DFT results

When CH3CHOH adsorbed on Ru(0001) precovered with 1.9 (EtCp) per nm² (1.59 nm² cell) is calculated with optB88-vdW//rev-vdW-DF2 (remark: the same calculation in rev-vdW-DF2 missed its lab check on clean surfaces), the ΔEf (vs. CH4(g), H2O(g), H2(g)) is 1.36 eV.

We ran RPBE//rev-vdW-DF2 on CH3C(CH)O(ads) on Mo(110) (remark: the same calculation in rev-vdW-DF2 missed its lab check) and found that its ΔEf (vs. CH4(g), H2O(g), H2(g)) is 2.71 eV.